Simulation summary

rhombohedral LaOF (R-3m); DFT-PBEsol; lowest optical phonon at the zone centre (negative if imaginary): 101.9 cm⁻¹; mean electronic relative permittivity: 3.666; long-wavelength refractive index (mean over directions): 1.915; birefringence (extraordinary less ordinary index): -0.080